HSE run on SiO2/Si(001), added P atom (bonded to 1 O at 1.64 Å and 2 Si at 2.29 Å; 1.1 Å into the Si from the interface) at a Si dangling bond (backed by two Si and one O) with P in place of the Si (charge 0; 1.1 Å into the Si from the interface) in a stack (remark: one small model of the interface) finished: q_IAO(P) in the ground state = 0.36 e